[r2SCANh] B2Al4P5As (space group No. 156), +1.5% (0001) biaxial strain, out-of-plane dimension fixed: theoretical smallest direct gap = 1.460 eV, energy relative to the unstrained cell = 5.377 meV/atom, mean in-plane stress, positive in tension = 3.241 GPa
[PET-MAD-S 1.6 (machine-learned potential)] Zn3Cd3Se2Te4 (space group P3m1): energy of formation = -0.6 eV per atom
[SevenNet-0 (machine-learned potential)] ordered Ba0.2Sr0.4Ca0.4O (space group No. 12): shear modulus (Hill average) = 48.08 GPa, Young's modulus (Hill average) = 120.6 GPa, highest zone-centre vibration of the computed cell = 403.5 cm⁻¹, energy of mixing from BaSr4O5 and BaCa4O5 in the C2/m structure = 12.72 meV/atom, Poisson's ratio (Hill average) = 0.254, longitudinal speed of sound in a polycrystal = 5.636 km/s
[DFT (PBEsol)] AcInS2 (space group No. 11): static permittivity = 27
[SevenNet-l3i5 (machine-learned potential)] FeNi3 (space group I4/mmm), on the lattice of FePd3: lowest optical phonon at the zone centre (negative if imaginary) = 41.43 cm⁻¹
[DFT (PBEsol)] LiGaSTe (space group No. 9): shear modulus (Hill average) = 16.39 GPa, Young's modulus (Hill average) = 42.79 GPa, Poisson's ratio (Hill average) = 0.306, longitudinal speed of sound in a polycrystal = 3.795 km/s, transverse speed of sound in a polycrystal = 2.008 km/s
[hybrid DFT (HSE06)] CuHg2AlS4 (space group No. 121): mean electron mass = 0.16 electron masses
[HISS] ordered CSi0.25Ge0.75 (space group No. 160): density of states within about 0.2 eV of the Fermi level = 0.124 states/eV per atom
[PET-OMat-S (machine-learned potential)] Ga2AsSb (space group Cm), -3% uniaxial strain along [100]: volume = 26 Å³ per atom
[DFT (PBEsol)] ordered Mg0.2Zn0.8Se0.8Te0.2 (space group No. 44): transverse speed of sound in a polycrystal = 2.183 km/s, elastic Debye temperature = 251.7 K
[HSE06+D3(BJ)] ordered SbSeBr0.25Cl0.75 (space group No. 156), uniaxial strain ε = -1.2% along [1-100]: theoretical band gap = 1.4 eV
[TASK] Sr4ZnCuO6 (space group C2/m) (remark: doubtful): mean electron mass = 3.06 electron masses